Simulation summary

compound	symmetry	system	theory	remark	result
MgCd2ZnSe4	#82	n-type carriers	HSE06 + SOC	-	Seebeck coefficient at 300 K (doping 1e+18 per cm³) -254 μV/K; Seebeck coefficient at 300 K (doping 1e+19 per cm³) -93 μV/K; Seebeck coefficient at 300 K (doping 1e+20 per cm³) -24 μV/K
Gd2S3-type yttrium sesquioxide	-	p-type conduction	r2SCAN + SOC	-	Seebeck coefficient at 600 K (doping 1e+18 per cm³) 815 μV/K; Seebeck coefficient at 600 K (doping 1e+19 per cm³) 616 μV/K; Seebeck coefficient at 600 K (doping 1e+20 per cm³) 418 μV/K; Seebeck coefficient at 600 K (doping 1e+21 per cm³) 221 μV/K
TiTeSe4	#74	-	r2SCAN + SOC	The undoped crystal's own electrons and holes change the coefficient by 10 μV/K or more up to 10¹⁸ per cm³ at 300 K, up to 10¹⁹ at 600 K and up to 10²⁰ at 900 K, and the second set's often at heavier doping and lower temperature too. Those values hang on the gap, and on giving electrons and holes the same relaxation time. r2SCAN usually makes a gap too narrow. HSE06 gives these bands a gap of 0.45 eV	undoped conductivity over relaxation time (c, 300 K) 0.086 ×10¹⁸ per Ω m s; undoped conductivity over relaxation time (c, 600 K) 1.1 ×10¹⁸ per Ω m s; undoped conductivity over relaxation time (c, 900 K) 3.5 ×10¹⁸ per Ω m s
Sn2TeS6	#162	p-type conduction	HSE06 + SOC	-	Seebeck coefficient at 600 K (doping 1e+18 per cm³) 622 μV/K; Seebeck coefficient at 600 K (doping 1e+19 per cm³) 424 μV/K; Seebeck coefficient at 600 K (doping 1e+20 per cm³) 231 μV/K; Seebeck coefficient at 600 K (doping 1e+21 per cm³) 86 μV/K
BaYAgS3	#63	-	r²SCAN	-	calculated band gap 1.99 eV
InAlO2	#166	at 300 K	r²SCAN	These force constants put the top of the spectrum at 704 cm⁻¹, where frozen waves give 798, so the fit is doubtful; metallic, and in good metals electrons carry most of the heat; the lattice part leaves out scattering by electrons, so may be too high	lattice thermal conductivity within one 100 nm grain (a) 27 W/(m K); lattice thermal conductivity within one 100 nm grain (b) 27 W/(m K); lattice thermal conductivity within one 100 nm grain (c) 7.1 W/(m K)
K2CdPb	#63	-	HSE06	-	electronic permittivity 13.0; refractive index 3.60; birefringence 0.604; reflectance below the gap 0.320; electronic polarisability 29.6 Å³ per formula unit
Zn2OSe	#122	-	r²SCAN	-	vibrational free energy (50 K) 42 meV/atom; vibrational free energy (100 K) 38 meV/atom; vibrational free energy (200 K) 22 meV/atom; vibrational free energy (298 K) -3 meV/atom; vibrational free energy (600 K) -123 meV/atom; vibrational free energy (1000 K) -339 meV/atom
La2ZnTiO6	P21/c	-	r²SCAN	-	strongest infrared line 191 cm-1; strongest infrared line's intensity 1660 km/mol; total infrared intensity 11917 km/mol; highest polar longitudinal frequency 660 cm-1
Sm3Cu3Sb4	#220	-	r²SCAN	-	vibrational free energy (50 K) 22 meV/atom; vibrational free energy (100 K) 17 meV/atom; vibrational free energy (200 K) -7 meV/atom; vibrational free energy (298 K) -43 meV/atom; vibrational free energy (600 K) -198 meV/atom; vibrational free energy (1000 K) -462 meV/atom
rocksalt silver monochloride	#225	-	r²SCAN	-	mean on site force constant (Ag) 33 N/m; mean on site force constant (Cl) 41 N/m
Ba3Al3P5	#167	-	r2SCAN + SOC	-	undoped conductivity over relaxation time (900 K) 0.00013 ×10¹⁸ per Ω m s
SiAsS	#2	at 600 K	r2SCAN+rVV10	-	median speed (heat carriers along the worst direction) 1.2 km/s; median lifetime (heat carriers along the worst direction) 9.5 ps
CuAuIn2Se4	#121	-	r2SCAN + SOC	The undoped crystal's own electrons and holes change the coefficient by 10 μV/K or more up to 10¹⁹ per cm³ at 300 K, up to 10²⁰ at 600 K and up to 10²⁰ at 900 K, and the second set's often at heavier doping and lower temperature too. Those values, of which some even have their sign reversed, hang on the gap, and on giving electrons and holes the same relaxation time. r2SCAN usually makes a gap too narrow. HSE06 gives these bands a gap of 0.22 eV	undoped Seebeck coefficient (300 K) -42 μV/K; undoped Seebeck coefficient (600 K) -29 μV/K; undoped Seebeck coefficient (900 K) -26 μV/K
divanadium trisulfide (V2S3)	#2	-	r²SCAN	-	vibrational free energy (50 K) 45 meV/atom; vibrational free energy (100 K) 43 meV/atom; vibrational free energy (200 K) 31 meV/atom; vibrational free energy (298 K) 10 meV/atom; vibrational free energy (600 K) -96 meV/atom; vibrational free energy (1000 K) -295 meV/atom
maricite sodium manganese orthophosphate	-	-	r2SCAN+U and HSE06	-	strongest infrared line 1053 cm-1; strongest infrared line's intensity 779 km/mol; total infrared intensity 4274 km/mol; highest polar longitudinal frequency 1143 cm-1
Ba3Sc2O5F2	#139	p-type conduction	r2SCAN + SOC	-	Seebeck coefficient at 300 K (doping 1e+18 per cm³) 644 μV/K; Seebeck coefficient at 300 K (doping 1e+19 per cm³) 446 μV/K; Seebeck coefficient at 300 K (doping 1e+20 per cm³) 248 μV/K; Seebeck coefficient at 300 K (doping 1e+21 per cm³) 70 μV/K
MgScGaS4	#62	S 2p3/2 core level	HSE06	-	binding energy from the valence band top 159.91 eV
ScInS2	#160	-	r²SCAN	-	electron Frohlich coupling 1.48; electron polaron binding 37 meV; electron polaron mass 0.55 m_e; hole Frohlich coupling 1.31; hole polaron binding 33 meV; hole polaron mass 0.44 m_e
InGeNbO6	#102	-	r²SCAN	-	rms displacement at 298 K (In, c) 0.054 Å; rms displacement at 298 K (In, perpendicular to c) 0.068 Å; rms displacement at 298 K (Ge, c) 0.052 Å; rms displacement at 298 K (Ge, perpendicular to c) 0.060 Å; rms displacement at 298 K (Nb, c) 0.050 Å; rms displacement at 298 K (Nb, perpendicular to c) 0.061 Å
B2AsP	#122	-	r2SCAN + SOC	-	undoped conductivity over relaxation time (a, 600 K) 2.2e-05 ×10¹⁸ per Ω m s; undoped conductivity over relaxation time (a, 900 K) 0.0035 ×10¹⁸ per Ω m s; undoped conductivity over relaxation time (c, 600 K) 1.6e-05 ×10¹⁸ per Ω m s; undoped conductivity over relaxation time (c, 900 K) 0.0028 ×10¹⁸ per Ω m s
Co3Sb4O6F6	#146	at 300 K	r2SCAN+U	-	median free path (heat carriers) 6.3 nm; median speed (heat carriers) 1.9 km/s; median lifetime (heat carriers) 3.7 ps
Mn2Fe(PO4)3	#15	-	r2SCAN+U	-	vibrational free energy (50 K) 90 meV/atom; vibrational free energy (100 K) 88 meV/atom; vibrational free energy (200 K) 81 meV/atom; vibrational free energy (298 K) 67 meV/atom; vibrational free energy (600 K) -8 meV/atom; vibrational free energy (1000 K) -158 meV/atom
Sc2MgN	#194	-	r²SCAN	-	net moment 0.00 μB/atom